Calculated properties

Calculations on a surface Rh atom (bonded to 9 Rh, and to Nb of the adsorbate; 0.1 Å below the adsorbate-free surface's top heavy atom) beside intact adsorbed NbCl5 on clean Rh(111) (areal coverage of 1.01 per square nanometer) with r2SCAN ΔSCF on r2SCAN+rVV10 geometries (remark: its lab check passed, but had no case like this; at best metastable, as a reacted form is lower) yield a Rh 3d5/2 BE (vs. EF, one-point calibration to experiment) of 307.07 eV, a Rh 3d5/2 core-level shift with respect to the substrate line of -0.15 eV, a Rh 3d5/2 CLS in the initial-state approximation, relative to the substrate peak of -0.42 eV and a final-state contribution to the Rh 3d5/2 core-level shift relative to the substrate peak of 0.27 eV.